| compound | symmetry | case | method | remark | result |
|---|---|---|---|---|---|
| α-cristobalite SiO2(101) with 4.9 single silanols per nm² | - | reaction O-HfI3* + H2O + H2O → O-HfI2(OH)* + HI + H2O (co-reactant's ligand exchange; following O-H* + HfI4 → O-HfI3* + HI; the grafted Hf is bonded to one O and one OH of the surface), 1.63 nm² cell | ωB97M-V//r2SCAN+rVV10 | r2SCAN+rVV10 missed its lab check on barriers; the saddle covers only part of the step; the saddle may be that of another motion | activation energy with respect to the adsorbed reactant 1.15 eV; TS energy vs. separated reactants -0.63 eV; overall kinetic barrier for reaction and desorption (largest cumulative climb between any state and a later one) 1.84 eV |
| dissociation of adsorbed CH3CHCH3 into adsorbed CH3CCH3 and H on Si/Ti-terminated C54 TiSi2(131) (a < b < c setting) | - | - | harmonic transition-state theory on r2SCAN+rVV10//rev-vdW-DF2 | the same calculation in rev-vdW-DF2 missed its lab check on barriers | log10 k_fwd (s⁻¹) at 200 °C 5.4; log10 k_fwd (s⁻¹) at 300 °C 6.7; log10 k_fwd (s⁻¹) at 400 °C 7.6; log10 of the reverse reaction rate per site in s⁻¹ at unit coverages and 300 °C 7.8 |
| bare Cu(111) | - | N atom (bonded to 2 C, and to Cu of the surface) of intact adsorbed pyridine, coverage 1.14 per nm² | r2SCAN ΔSCF on r2SCAN+rVV10 geometries | not checked against measurements | core-level N 1s binding-energy shift (relative to N bonded to 2 C in gaseous pyridine, after adding the adsorbate-free surface's work function) -0.52 eV; initial-state part of the N 1s shift (relative to N bonded to 2 C in gaseous pyridine, after adding the adsorbate-free surface's work function) 2.61 eV; final-state (screening) part of the N 1s shift (relative to N bonded to 2 C in gaseous pyridine, after adding the adsorbate-free surface's work function) -3.13 eV |
| reduced-density amorphous InGaZnO4 (ρ = 5.53 g cm⁻³) | - | O atom (bonded to 1 In, 1 Ga and 1 Zn; to 2 In, 1 Ga and 1 Zn without the defect; 2.99 Å from the defect) at interstitial H (charge -1; as a hydroxyl; nearest metals Zn at 2.4 Å, Zn at 2.5 Å, Zn at 2.6 Å, In at 3.3 Å and Ga at 3.4 Å) | LAK on r2SCAN geometries | such values missed their lab check; a learned potential made the glass; it may ionize in a larger cell; metals trap two of the electrons, and in HSE06 such forms are almost never as stable as charge +1; includes a lasting rearrangement of the glass | oxygen-17 quadrupolar coupling C_Q 2.26 MHz |
| reaction Ta(N(CH3)2)(NH2)* → Ta(N(CH3)2)(NH)* + H* on N-terminated ε-TaN(10-11) | - | - | harmonic transition-state theory on optB88-vdW//rev-vdW-DF2 | the same calculation in rev-vdW-DF2 missed its lab check on barriers | log10 k_fwd (s⁻¹) at 200 °C 6.0; log10 k_fwd (s⁻¹) at 300 °C 7.4; log10 k_fwd (s⁻¹) at 400 °C 8.4; log10 of the reverse reaction rate per site in s⁻¹ at unit coverages and 300 °C -2.1 |
| fluorinated wurtzite ZnO(0001), with 5.6 bridging F per nm², after adsorbing 5.5 HF per nm² | - | 1.08 nm² cell | HSE06//r2SCAN+rVV10 | a rebuilt layer, which a real surface needn't reach; the polar slab has an unscreened field | valence band maximum of the slab's upper half relative to vacuum -6.49 eV; LUMO level of the upper half of the slab relative to vacuum -2.57 eV |
| WSi2 | No. 139 | C11b structure, (110)[1-11] shear at a constant hydrostatic pressure of 4 GPa, other stress components relaxed, stress and strain relative to the hydrostatic state | PBEsol | - | Cauchy shear stress at 21% shear strain 29.4 GPa; Cauchy shear stress at 24.5% shear strain 30.1 GPa; Cauchy shear stress at 28% shear strain 29.2 GPa |
| tetragonal (P42/nmc) ZrO2 co-doped with 6.25 at.% Y and 6.25 at.% Nb (cation basis) | - | fully relaxed Zr28Y2Nb2O64 supercell, one special quasi-random structure | LDA | the same calculation in r2SCAN+rVV10 missed its lab check | energy difference from the polar Pca2_1 phase, E − E(Pca2_1) -2.8 meV per formula unit |
| gas-phase silylation reaction NbBr5 + SiH4 → Nb(SiH3)Br4 + HBr | - | - | ωB97X-D3(BJ) | - | molar activation entropy from infinitely separated reactants along the singlet reaction path at 1 bar and 298 K -142.3 J/(mol K); ΔZPVE from the separated reactants to the singlet TS 0.1 kJ/mol |
| reaction MoCp(CO)2* → MoCp(CO)* + CO* on Mo(110) | - | - | rev-vdW-DF2 | this method missed its lab check | reaction barrier measured from the adsorbed reactant 0.92 eV |
| borophosphosilicate glass with three B and two P to 14 Si (modelled as Si28B6P4O75) | - | reaction Si-O + NH3 → Si-NH2 + H-O of one molecule with one Si-O bond, at one 1.61 Å bond picked as typical, with the attacked Si bonded to 4 O, and the leaving O to 2 Si at an angle of 139° to the bond, at the transition state | r2SCAN+rVV10 | the glass is a bond-switching model; a higher saddle may lie on the way | imag. freq. (rest of host fixed) 398 cm-1; internuclear distance r between the attacked silicon and the leaving oxygen 2.14 angstrom; distance between the attacked Si and the N of the molecule 1.80 angstrom; N(molecule)–H(transferred) distance 1.40 angstrom; distance d(O–H) between the leaving and transferred atoms 1.10 angstrom |
| gas-phase reaction Ga(NEtMe)3 + NH3 → Ga(NH2)(NEtMe)2 + HNEtMe | - | - | ωB97M-V//PBE0-D3(BJ) | not checked against measurements | enthalpy of reaction at 298 K -4.5 kJ/mol; reaction free energy at 298 K and 1 bar -18 kJ/mol; reaction free energy at 500 K and 1 bar -28 kJ/mol; reaction free energy at 700 K and 1 bar -39 kJ/mol |
| ruthenium adatom on gold (111) | - | - | transition-state theory on r2SCAN+rVV10 | this method missed its lab check on barriers; only a scale, as the barrier is under 3 kT | hopping rate per path in the easiest direction at 100 °C 1.7e+11 s⁻¹; hopping rate per path in the easiest direction at 250 °C 3.6e+11 s⁻¹; hopping rate per path in the easiest direction at 400 °C 5.5e+11 s⁻¹ |
| V_N defect in the interface region of Si2N2O on Si(001) | - | 0.2 Å into the Si from interface 1, total charge +1, reaction: the N vacancy + H2 → 2 H on its cations | HISS + transition-state theory with a kT/h prefactor | one path at one site in one model; not checked against measurements | common logarithm of the forward rate coefficient in s⁻¹, with zero-point correction, at 125 °C -1.0; common logarithm of the forward rate coefficient in s⁻¹, with zero-point correction, at 400 °C 4.9; log10(k_rev/s⁻¹) with zero-point energy correction at 125 °C -21.5; log10(k_rev/s⁻¹) with zero-point energy correction at 400 °C -7.2 |
| clean Ru(0001) | - | C atom (bonded to O and W, and to 3 Ru of the surface; one of 2 alike) of intact adsorbed W(CO)6, adsorbed at an areal density of 0.99/nm² | r2SCAN+rVV10 | at best metastable, as a reacted form is lower | C-O bond distance 1.25 angstrom; C-W bond distance 2.40 angstrom; minimum C–Ru bond distance to the substrate 2.05 angstrom; longest C–Ru(surf) bond length 2.22 angstrom; vertical offset Δz from the highest non-H atom of the pre-adsorption surface 1.5 angstrom |
| Al | No. 225 | point defect V_Al | r²SCAN | - | relaxation volume V_rel calculated with a supercell of 108 lattice sites -4.0 Å^3; vibrational contribution to the formation entropy 1.3 k_B |
| Si–O bond-breaking reaction with two HF in aqueous etching of SiO2, modeled by the Si(OSiH3)F2-OSiH3 cluster | - | 3 extra explicit H2O, [preassociated etchant] = 1 M, associative alternative to the lowest-energy path found | ωB97M-V/C-PCM//B3LYP-D4 | this method missed its lab check | activation free energy at 25 °C (largest rise from the reactants or any earlier minimum) 61.0 kJ/mol |
| 2×1-reconstructed (100) face of germanium with each row consisting of identically oriented OH–Ge–Ge–H dimers | - | band of the rock of CH3 bonded to N (the 2nd highest in wavenumber of 3 such; 3 modes per cell) at the reacting site after the step O-H* + Hf(NMe2)4 → O-Hf(NMe2)3* + HNMe2, computational cell 1.3 nm² in area | r2SCAN+rVV10 | the product may have lower forms | harmonic vibrational frequency of the band's lowest mode 1151 cm-1; upper end of the band's harmonic frequency range 1162 cm-1 |
| interstitial H near the interface of h-BN on monolayer MoS2 | - | 3.6 Å into the h-BN from interface 2, bonded to 1 N at charge +1, bonded to 2 B at charge -1 | HSE06+D3(BJ) | one site in one model; a metastable level; not converged with the cell's size; this method missed its lab check | ε(0/-1) − E_VBM (monolayer MoS2) 1.84 eV; transition level below conduction band of monolayer MoS2 (0/-1) 0.28 eV; transition level above valence band of h-BN (0/-1) 2.24 eV; transition level below conduction band of h-BN (0/-1) 3.29 eV |
| TiC | No. 225 | (110) surface plane, Ti site 1.49 Å under the highest surface atom, optimized 1×1 slab, 15.3 Å thick, cut between layers with spacing d = 1.53 Å, Ti + C termination at both top and bottom | r²SCAN | - | outward displacement from the ideal bulk position 0.03 angstrom; in-plane displacement from the bulk position 0.00 angstrom; q_Bader 1.76 e; closest Ti-C contact 2.134 angstrom |
| Si(100)-(2×1), with one OH and one H on each dimer, and every OH on the same side of the row | - | Hf atom (in C9H24HfN3; bonded to 3 N, and to O of the surface) of the adsorbed product of the step O-H* + Hf(NEtMe)4 → O-Hf(NEtMe)3* + HNEtMe, coverage 0.85 per nm² | r2SCAN+rVV10 | the product may have lower forms | shortest Hf-N bond distance 2.01 angstrom; longest Hf–N bond length 2.07 angstrom; Hf(adsorbate)-O(surface) bond distance 1.96 angstrom; vertical offset Δz from the highest non-H atom of the pre-adsorption surface 1.9 angstrom |
| Fe adatom on free-standing O-doped 1H-MoS2 monolayer (one upper-face S replaced by O) | - | as adsorbed, incident from above, supercell with 81 atoms in the sheet | r2SCAN+rVV10 | - | absolute HOMO level on the vacuum scale, atom side -4.60 eV; lowest unoccupied eigenvalue aligned to the electrostatic vacuum potential on the atom's side -4.19 eV |
| amorphous In-Ga-Zn-O (In:Ga:Zn = 1:3:2) | - | Ga atom (bonded to 4 O at 1.82 to 1.89 Å) (the higher in coupling of 2 such), quenched, defect-free, sample ID 2 | r2SCAN with semicore states | such values missed their lab check; a learned potential made the glass | C_Q (e²qQ/h) of ⁷¹Ga 13.4 MHz |
| Ir(211) with adsorbed CHCOH | - | - | detailed balance with unit sticking on optB88-vdW//rev-vdW-DF2 | the same calculation in rev-vdW-DF2 missed its lab check on binding energies | lg(k_des/s⁻¹) at T = 200 °C -22.2; lg(k_des/s⁻¹) at T = 300 °C -15.1; lg(k_des/s⁻¹) at T = 400 °C -10.1 |